Calculated properties

H-terminated Ge(100)-(2×1) with one H per dimer atom, reaction Ge-H* + SiH(NMe2)3 → Ge-SiH(NMe2)2* + HNMe2 (ligand exchange on a hydrogen-ended surface), slab model with a 1.28 nm² lateral cell by r2SCAN+rVV10 → Si-Ge internuclear distance across the new bond in the optimized product structure 2.39 Å
osmium [P6_3/mmc], substrate-free layer, 0.65 nm thick, parallel to the (0001) plane, 3 atomic layers thick, top surface covered by an ordered hydrogen overlayer at 7.7 atoms nm⁻², T = 300 K, current ∥ [1-100] by r²SCAN (remark: not checked against measurements) → conductance per unit width in the ballistic limit (Fermi energy shifted by -0.2 eV) 10.3 G₀/nm, conductance per unit width in the ballistic limit (Fermi energy shifted by -0.1 eV) 10.7 G₀/nm, conductance per unit width in the ballistic limit (Fermi energy shifted by +0.1 eV) 11.1 G₀/nm, conductance per unit width in the ballistic limit (Fermi energy shifted by +0.2 eV) 11.1 G₀/nm
As substituting for Si at the Σ3 (112)[1-10] symmetric tilt grain boundary in diamond-cubic Si, substituting for Si 2.2 Å from the boundary plane, charge state +1, 1 solute per 1.45 nm² by r²SCAN (remark: not checked against measurements; no finite-size charge correction) → ΔE_seg (bulk Si substitutional reference, negative = exothermic segregation) -0.12 eV
Pnma NiSi(010) ∥ TaN(0001) (WC-type, Ta-terminated) coincidence interface with Al on an Ni site, 1 solute per 1.42 nm², 5:19 surface unit cell match, twist angle 7.4°, TaN strain 3.5% and -3% by GGA-PBEsol (remark: the same calculation in r2SCAN missed its lab check; an idealized interface, with no sites tried inside the TaN; the conductor would break within itself first) → Rice-Wang change in work of separation per solute atom, solute on the TaN fracture surface (negative if embrittling) 0.51 eV
monoclinic gallium sesquioxide, complex of an Al-for-Ga substitution and a Zn-for-Ga substitution (Al_Ga–Zn_Ga), charge +1, spin 1, on the Ga site with 4 O at a mean 1.84 Å and the Ga site with 6 O at a mean 2.00 Å, about C1 symmetry, nucleus: O with 3 Ga at 1.87 to 2.03 Å, 3.91 Å from the atom with the most spin by PBEsol on HSE06 geometries → ¹⁷O hyperfine coupling (Axx + Ayy + Azz)/3 -19.4 MHz, ¹⁷O anisotropic hfi parameter (A∥ − a)/2 -21.4 MHz, electric quadrupole interaction constant eQV_zz/h of O-17 0.96 MHz, integrated spin magnetization in the atom's Voronoi volume 0.269 electrons
RhO(acac) adsorbed on the Rh(100) surface, acac: acetylacetonate by r2SCAN+rVV10//rev-vdW-DF2 (remark: the same calculation in rev-vdW-DF2 missed its lab check) → ΔE_form (ref. Rh(s), CH4(g), H2O(g), H2(g)) 4.80 eV
aluminium nitride, complex of a Ge-for-Al substitution and a N vacancy (Ge_Al–V_N), N↑ − N↓ equivalent to 1 μB at q = -1 and 0 μB at q = -2, higher-lying local minimum at q = -2 by DD-r2SCAN (remark: one charge is never the lowest (negative U); a lower electronic state was found; such barriers missed their lab check, and real ones can be far lower) → height of the crossing point above the initial-state minimum in the configuration coordinate diagram, electron capture at q = -1 0.00 eV, nonradiative electron capture barrier in the Marcus approximation, charge state -1 before capture 0.01 eV
Ru(dmbd)(CO)3 adsorbed on Ru(10-15) precovered with 5.9 O per nm², 1.69 nm² cell, dmbd: 2,3-dimethylbutadiene by optB88-vdW//rev-vdW-DF2 (remark: the same calculation in rev-vdW-DF2 missed its lab check on clean surfaces; the search may have missed a lower arrangement of the layer) → ΔE_ads (negative for stable adsorption) -3.13 eV
antipolar Pbca phase of HfO2 with La and Nb substituted on 6.25% and 6.25% of the cation sites, respectively, Hf28La2Nb2O64 SQS supercell, one configuration, matched to the polar phase's (001) plane at +2% biaxial strain, own lowest-energy orientation by r2SCAN+rVV10 (remark: not checked against measurements) → energy above the polar Pca2_1 film -18.6 meV per formula unit
bare monoclinic ZrO2(-111), reaction Zr* + 4 CH3COOH(g) → Zr vacancy holding 4 H + Zr(CH3COO)4(g) at a top Zr atom (originally bonded to 6 O), 1.33 nm² cell by rev-vdW-DF2//r2SCAN+rVV10 (remark: r2SCAN+rVV10 missed its lab check on which materials etch) → overall ΔE per removed atom -1.77 eV
In-Ga-Zn oxide (amorphous, 5:1:3 metal atomic ratio), Ga atom (bonded to 4 O; 2.78 Å from the defect) at interstitial H (charge -1; as a hydroxyl; nearest metals Zn at 2.3 Å, Zn at 2.4 Å, In at 2.5 Å, Zn at 2.7 Å and Ga at 2.8 Å) by HSE06 on r2SCAN geometries (remark: such values missed their lab check; a learned potential made the glass; the structure isn't a minimum in HSE06; it may ionize in a larger cell; metals trap two of the electrons, and in HSE06 such forms are almost never as stable as charge +1; includes a lasting rearrangement of the glass) → gallium-71 quadrupolar coupling C_Q 8.3 MHz
ZrN(100) + 7.2 S/nm² (adsorbed on the bare surface), removal of one surface atom as Zr(g), periodic surface cell, 0.84 nm² in area by RPBE//r2SCAN+rVV10 (remark: not checked against measurements; a rebuilt layer, which a real surface needn't reach; an upper bound; the slab may be too thin) → removal energy at the easiest site found, with any ligands taken from the surface 9.51 eV
gallium mononitride, complex of a Mn-for-Ga substitution and an O-for-N substitution (Mn_Ga–O_N), charge 0, spin 5/2, about Cs symmetry, nucleus: Ga with 4 N at 1.90 to 1.96 Å, 3.2 Å from the atom with the most spin by HSE (remark: the isotropic part lacks core polarization) → ⁶⁹Ga isotropic hyperfine coupling 8.32 MHz, ⁶⁹Ga anisotropic hyperfine parameter b (A∥ = a + 2b) 0.68 MHz
the aqueous cleavage of the Si-H bond of SiH2(GeH3)-H (a cluster model of SiGe) by F⁻ with NH4⁺, 3 further explicit waters, etchant at 1 mol/L, its parts already together, associative path by B3LYP-D4/C-PCM (remark: this method missed its lab check) → free energy rise between the two structures that determine the ωB97M-V barrier (25 °C) 110.3 kJ mol⁻¹
COOH adsorbed on Mo(321) precovered with 2.7 CH2CHCH2 per nm², 1.11 nm² cell by rev-vdW-DF2 → shortest O-Mo distance (adsorbate O, surface Mo) 2.16 Å, shortest C-Mo distance (adsorbate C, surface Mo) 2.07 Å, largest O-C bond length inside the adsorbate 1.43 Å, oxygen–hydrogen bond length in the adsorbate 0.98 Å
In-Ga-Zn oxide (amorphous, 2:1:3 metal atomic ratio), Zn atom (bonded to 4 O; to 5 O without the defect; 2.35 Å from the defect) at an O vacancy holding one H (charge -1; as H on metal; the missing O was bonded to 3 In and 1 Zn; nearest metals In at 2.0 Å, In at 2.1 Å, Zn at 2.4 Å, Zn at 3.2 Å and Zn at 3.2 Å) by HSE06 on r2SCAN geometries (remark: such values missed their lab check; a learned potential made the glass; it may ionize in a larger cell; metals trap two of the electrons, and in HSE06 such forms are almost never as stable as charge +1; includes a lasting rearrangement of the glass) → electric quadrupole interaction constant C_Q(⁶⁷Zn) 18.6 MHz